{"formula": "AgHf5In4", "sg": "P4/mmm", "xc": "WC", "average DOS within approximately ±0.2 eV of the Fermi level [states/eV per atom]": 0.628}
{"formula": "Co3FeSc2", "sg": "R-3m", "xc": "AM05", "average DOS within approximately ±0.2 eV of the Fermi level [states/eV per atom]": 1.169, "spin polarisation of the electronic states near the Fermi level [%]": -16.09, "maximum spin magnetic moment on a single atom [μ_B]": 1.795}
{"formula": "PdSeTl", "sg": "C2/m", "xc": "OFR2", "average DOS within approximately ±0.2 eV of the Fermi level [states/eV per atom]": 0.130}
{"formula": "ZrRhAs", "sg": "P4/nmm", "xc": "r²SCAN", "average DOS within approximately ±0.2 eV of the Fermi level [states/eV per atom]": 0.745}
{"formula": "GeSc2Se", "sg": "Cmcm", "xc": "GGA-PBEsol", "average DOS within approximately ±0.2 eV of the Fermi level [states/eV per atom]": 0.446}
{"formula": "C3Si2Ta", "sg": "P3m1", "case": "using the GeSi2C3 cell parameters", "xc": "DFT-LDA", "average DOS within approximately ±0.2 eV of the Fermi level [states/eV per atom]": 0.401}
{"formula": "AgCu2In4", "sg": "R-3m", "xc": "HISS", "average DOS within approximately ±0.2 eV of the Fermi level [states/eV per atom]": 0.314}
{"formula": "TiTaFeCo", "sg": "F-43m", "case": "-2% biaxial strain in the (001) plane", "xc": "DFT-LDA", "average DOS within approximately ±0.2 eV of the Fermi level [states/eV per atom]": 1.217, "average vF [10⁵ m/s]": 2.849, "spin polarisation of the electronic states near the Fermi level [%]": 0.35, "maximum spin magnetic moment on a single atom [μ_B]": 0.441}
{"formula": "Au5CaSi2", "sg": "Immm", "case": "uniaxial [010] strain of +0.5%", "xc": "HSE", "average DOS within approximately ±0.2 eV of the Fermi level [states/eV per atom]": 0.258}
{"formula": "Sr2Pd4As3Sb", "sg": "P-4m2", "xc": "optB88-vdW", "average DOS within approximately ±0.2 eV of the Fermi level [states/eV per atom]": 0.514}
{"formula": "Ti2CoSb", "sg": "P21/m", "case": "on the lattice of Zr2CoSb", "xc": "GGA-PBEsol", "average DOS within approximately ±0.2 eV of the Fermi level [states/eV per atom]": 0.907, "Hill shear modulus [GPa]": 34.86, "VRH Young's modulus [GPa]": 85.62, "Hill-averaged Poisson ratio": 0.228, "polycrystalline longitudinal sound velocity [km/s]": 4.068, "polycrystalline shear wave velocity [km/s]": 2.414}
{"formula": "In4NSb3", "sg": "R3m", "case": "at 6 GPa", "xc": "r²SCAN", "average DOS within approximately ±0.2 eV of the Fermi level [states/eV per atom]": 0.155}
{"formula": "CCrFe2Sn", "sg": "P4/mmm", "case": "biaxially strained by +1% in the (001) plane", "xc": "r²SCAN", "average DOS within approximately ±0.2 eV of the Fermi level [states/eV per atom]": 0.677, "spin polarisation of the electronic states near the Fermi level [%]": -22.50, "maximum spin magnetic moment on a single atom [μ_B]": 2.256}
{"formula": "ordered Zr0.5Ti0.5SnSe", "sg": "P4mm", "case": "at 3 GPa", "xc": "GGA-PBEsol", "average DOS within approximately ±0.2 eV of the Fermi level [states/eV per atom]": 0.394}
{"formula": "GaHf3N2", "sg": "Immm", "xc": "SOGGA", "average DOS within approximately ±0.2 eV of the Fermi level [states/eV per atom]": 0.276}
{"formula": "C2Fe2Sm", "sg": "I4/mmm", "case": "biaxially strained by -1.5% in the (100) plane", "xc": "GGA-PBEsol", "average DOS within approximately ±0.2 eV of the Fermi level [states/eV per atom]": 1.873, "spin polarisation of the electronic states near the Fermi level [%]": 70.68, "maximum spin magnetic moment on a single atom [μ_B]": 5.462, "E_strain [meV per atom]": 5.041, "average of the two in-plane principal stresses (tension taken as positive) [GPa]": -4.867}
{"formula": "V2TaGe6", "sg": "C222", "xc": "GGA-PBEsol", "average DOS within approximately ±0.2 eV of the Fermi level [states/eV per atom]": 0.515}
{"formula": "hcp Sn", "xc": "r²SCAN", "average DOS within approximately ±0.2 eV of the Fermi level [states/eV per atom]": 0.491, "average vF [10⁵ m/s]": 13.00}
{"formula": "AsAuZn", "sg": "P6_3mc", "xc": "HSE", "average DOS within approximately ±0.2 eV of the Fermi level [states/eV per atom]": 0.082}
{"formula": "Co3Ge3PdSi", "sg": "Cm", "case": "biaxially strained by -2.4% in the (100) plane", "xc": "HISS", "average DOS within approximately ±0.2 eV of the Fermi level [states/eV per atom]": 0.209, "E_strain [meV per atom]": 11.90, "average of the two in-plane principal stresses (tension taken as positive) [GPa]": -6.454}
{"formula": "AlCuPtSc", "sg": "F-43m", "xc": "r²SCAN", "average DOS within approximately ±0.2 eV of the Fermi level [states/eV per atom]": 0.441, "average vF [10⁵ m/s]": 5.913}
{"formula": "Bi2S4Sc", "sg": "R-3m", "case": "using the ScBi2Se4 cell parameters", "xc": "DFT-LDA", "remark": "doubtful: a control may not isolate what it is meant to, or may not be quite as described", "average DOS within approximately ±0.2 eV of the Fermi level [states/eV per atom]": 0.693}
{"formula": "SrAuCu4", "sg": "P-6m2", "xc": "optB88-vdW", "average DOS within approximately ±0.2 eV of the Fermi level [states/eV per atom]": 0.425}
{"formula": "AlCo3Ta2", "sg": "P4/mmm", "xc": "r²SCAN", "average DOS within approximately ±0.2 eV of the Fermi level [states/eV per atom]": 0.830}
{"formula": "Pd2Ta3", "sg": "I4/mmm", "xc": "GGA-PBEsol", "average DOS within approximately ±0.2 eV of the Fermi level [states/eV per atom]": 0.681}
{"formula": "TaIrCu4", "sg": "F-43m", "xc": "rSCAN", "average DOS within approximately ±0.2 eV of the Fermi level [states/eV per atom]": 0.203}
{"formula": "Cl2CuO2Sr2", "sg": "I4/mmm", "case": "uniaxial [110] strain of +2%", "xc": "r²SCAN", "average DOS within approximately ±0.2 eV of the Fermi level [states/eV per atom]": 0.126, "E_strain [meV per atom]": 3.161, "uniaxial stress (tension positive) [GPa]": 2.951}
{"formula": "Pt3S2Se2Te2", "sg": "P3m1", "xc": "PBEsol+SOC", "average DOS within approximately ±0.2 eV of the Fermi level [states/eV per atom]": 0.383}
{"formula": "PtSn4", "sg": "Ccce", "case": "uniaxial [100] strain of +1%", "xc": "GGA-PBEsol", "average DOS within approximately ±0.2 eV of the Fermi level [states/eV per atom]": 0.313, "E_strain [meV per atom]": 0.848, "uniaxial stress (tension positive) [GPa]": 1.145}
{"formula": "Hf2VSe4Te2", "sg": "P3m1", "case": "on the lattice of Mo2VSe4Te2", "xc": "r2SCAN+D3(BJ)", "average DOS within approximately ±0.2 eV of the Fermi level [states/eV per atom]": 0.241, "spin polarisation of the electronic states near the Fermi level [%]": -43.07, "maximum spin magnetic moment on a single atom [μ_B]": 1.155}
{"formula": "PtRhW6", "sg": "P4/mmm", "xc": "GGA-PBEsol", "average DOS within approximately ±0.2 eV of the Fermi level [states/eV per atom]": 0.880}
{"formula": "Hg2Mg3Pd4", "sg": "P-3m1", "xc": "GGA-PBEsol", "average DOS within approximately ±0.2 eV of the Fermi level [states/eV per atom]": 0.353}